First-principles data

Task: estimate the LDA result for NiSi2 in Fm-3m.
Answer: lowest optical phonon frequency at Γ (imaginary shown as negative) 314.4 1/cm

Q: What does HSE06+D3 give for TeSe2 in C2?
A: The theoretical E_g is 1.59 eV.

Q: What does HSE03 give for Ta2CN in P3m1, No. 156?
A: The atomic volume is 13.4 Å^3/atom.

Q: What does r2SCAN give for TaRu2 in I4/mmm, No. 139?
A: The ab-plane ρ × λ is 7.106 10⁻¹⁶ Ω m² and the bulk resistivity × MFP, c direction is 22.36 10⁻¹⁶ Ω m².

Q: What does MS1 give for SrCaSc4O8 in F-43m, No. 216?
A: The formation energy is -3.51 eV/atom.

Task: estimate the PBEsol result for NbTa3 in P4/mmm.
Answer: θ_D from the mean sound velocity 258.4 K
As measured, Nb0.25Ta0.75 (alloy, Im-3m) has a Debye temperature of 260 K.

Q: What does PET-OMat-S (machine-learned potential) give for CaAgLaGa in F-43m, No. 216?
A: The bulk modulus is 46 GPa.

Task: estimate the rVV10 result for Ti2TaGe2Si4 in C222, No. 21.
Answer: atomic volume 15.3 Å^3/atom